Simulation summary

crystal	system	functional	remark	result
uncovered monoclinic HfO₂ (001)	etch step COF2(g) → COF (on 1 Hf and 1 O) + F (on 2 Hf) (COF2 breaking its C-F bond), 1.06 nm² cell	r2SCAN+rVV10	not checked against measurements; no saddle was found; the barrier from the intact adsorbed state is unknown; the surface is metastable, as it has a lower form	activation barrier relative to the initial state 0.00 eV
interstitial H near the interface of HfO2 on In-terminated InP(001)	0.1 Å into the amorphous HfO2 from interface 2, the lower cation-terminated (001) face of InP against HfO2, bonded to 1 O at charge +1, bonded to 1 O at charge -1, Fermi level at the VBM of InP, against H2 molecules	r²SCAN	one site in one model; the H stays a proton, with its electrons on the stack's own atoms; not checked against measurements	E^f (q = 0) 0.31 eV
(111) SrTiO₃/CaTiO₃ perovskite SL	1 and 1 cation planes in turn, stress-free, space group Pmn21, pseudocubic axes a ≤ b ≤ c	GGA-PBEsol	the same calculation in PBEsol on the r2SCAN+rVV10 structure missed its lab check	clamped-ion permittivity ε∞,a 6.28; optical dielectric constant along the b axis 6.19; ε∞ along c 6.19
gas-phase dissociative ionization e⁻ + SnH2(py) → SnH2⁺ (as loosely held pieces) + pyridine + 2 e⁻	py: pyridine	PBE0-D3(BJ)//ωB97X-D3(BJ)	not checked against measurements	thermochemical onset at 0 K 8.70 eV
wurtzite AlN co-doped with Be on 2.08% of cation sites and O on 2.08% of anion sites	stress-free, one quasi-random Al47BeN47O cell	LDA	not checked against measurements	a-axis length 3.085 Å; cell length c 4.932 Å
C6H6 adsorbed on Mo(110) precovered with 11.4 O per nm²	1.75 nm² cell	rev-vdW-DF2	this method missed its lab check on clean surfaces; the layer has a lower arrangement that the search missed	ΔE_ads (negative for stable adsorption) -1.00 eV
reaction C2* → 2 C* on Sc/Si-terminated ScSi(010) (axes c < a < b)	-	RPBE//rev-vdW-DF2	-	Ea from the adsorbed reactant 2.55 eV
surface reaction WCl₂_ads + H_ads → WCl_ads + HCl_ads on Si-terminated tetragonal WSi₂(112)	-	harmonic transition-state theory on RPBE//rev-vdW-DF2	-	log10(kf/s⁻¹) at 200 °C, per site at unit coverages -3.6; log10(kf/s⁻¹) at 300 °C, per site at unit coverages -0.7; log10(kf/s⁻¹) at 400 °C, per site at unit coverages 1.4; log10 of the reverse rate coefficient in s⁻¹ per surface site at 300 °C, for unit coverages of the reacting species 8.9
aqueous conversion of [BiF2(OH)(H2O)2] (distorted square pyramidal, singlet) to [BiF2(OH)] (trigonal pyramidal, singlet)	balanced by liquid water	PBE0-D3(BJ)/SMD//B3LYP-D4 with no outer waters	not checked against measurements	standard Gibbs energy change (ΔG°, 25 °C) -8.6 kJ/mol
Ru(0001) surface with a 1/4 ML p(2×2) oxygen adlayer in hcp hollow sites	surface Ru atom (bonded to H and 9 Ru, and to 2 B of the adsorbate; 1.1 Å below the adsorbate-free surface's top heavy atom) beside reacted B2H6 (split into B2H5 (on Ru) and H (on Ru)), coverage 0.99 per nm²	PBEsol ΔSCF on r2SCAN+rVV10 geometries	its lab check passed, but had no case like this; other products may be lower	Ru 3d5/2 binding energy (referenced to the Fermi level, calibrated to one measured line) 279.75 eV; Ru 3d5/2 core-level shift with respect to the substrate line -0.25 eV
the gas-phase dissociative electron attachment e⁻ + Si(allyl)Me3 → Si(allyl)Me2⁻ (rearranged) + CH3	-	PBE0-D3(BJ)//ωB97X-D3(BJ)	not checked against measurements	thermochemical onset at 0 K 2.84 eV
gas-phase dissociative electron attachment e⁻ + SnCl(NMe2) → SnCl + NMe2⁻	-	PBE0-D3(BJ)//ωB97X-D3(BJ)	not checked against measurements	thermochemical onset at 0 K 2.27 eV
the gas-phase ion-pair formation e⁻ + RuF(CO)2 → Ru(CO)2⁺ + F⁻ + e⁻	-	ωB97M-V//ωB97X-D3(BJ)	not checked against measurements	thermochemical onset at 0 K 8.73 eV
Σ3 (331̄)//(1 1 13) asymmetric [11̄0] tilt grain boundary in cubic diamond Si	-	r²SCAN	-	distance from the centre of the largest interstitial void to the nearest atomic nucleus 2.60 Å
gaseous SiF3(OSiMe3)	name: trifluoro(trimethylsiloxy)silane	ωB97X-D3(BJ)	-	Si(center)–F(ligand) distance 1.581 Å; Si(center)–O(ligand) distance 1.586 Å; smallest F-Si-F angle (at the central atom) 107 degrees; largest F-Si-F angle (at the central atom) 108 degrees; smallest F-Si-O angle (at the central atom) 110 degrees; largest F-Si-O angle (at the central atom) 112 degrees
a 7-layer stack of MoS2 in AbA BcB CaC AbA BcB CaC AbA stacking	sites lettered from the bottom, anions in capitals	rev-vdW-DF2	not checked against measurements	out-of-plane distance between the interfacial atomic planes of layers 1 and 2 from the bottom 3.016 Å; out-of-plane distance between the interfacial atomic planes of layers 2 and 3 from the bottom 3.016 Å; out-of-plane distance between the interfacial atomic planes of layers 3 and 4 from the bottom 3.017 Å; out-of-plane distance between the interfacial atomic planes of layers 4 and 5 from the bottom 3.017 Å; out-of-plane distance between the interfacial atomic planes of layers 5 and 6 from the bottom 3.016 Å; out-of-plane distance between the interfacial atomic planes of layers 6 and 7 from the bottom 3.017 Å